Simulation summary

the reaction TiCl3* → TiCl2* + Cl* on Si-terminated C54-TiSi2(111) precovered with 13.2 Si per nm², 1.36 nm² cell by rev-vdW-DF2 (remark: this method missed its lab check on clean surfaces' barriers; the search may have missed a lower arrangement of the layer; the clean surface's value is doubtful) => change in apparent activation energy relative to the clean surface, both measured from the gas phase 0.29 eV